Simulation summary

The band of the O-H stretch of hydrogen-bonded OH bonded to two Al (one mode per cell) at the reacting site before the step O-H* + SiMe3(NMe2) → O-SiMe3* + HNMe2 on hydroxylated α-Al2O3(0001), with 15.3 bridging OH per nm² (1.4 nm² cell) was studied in rev-vdW-DF2 (remark: not checked against measurements), where its IR intensity per cell with the field normal to the surface equals 0.2 km/mol.
The band of the Si-Si stretch of Si bonded to C, two O and Si (mixed with the motion of the slab's own bonds; one mode per cell) at the reacting site after the step Si-H* + Si(nPr)(OMe)3 → Si-Si(nPr)(OMe)2* + MeOH on Si(100)-(2×1), with one H on each dimer atom (1.2 nm² cell) was studied in DFT-PBEsol (remark: not checked against measurements; the product may have lower forms; rough, from few k-points), where its per-cell infrared absorption intensity summed over x and y in the surface plane equals 16 km/mol.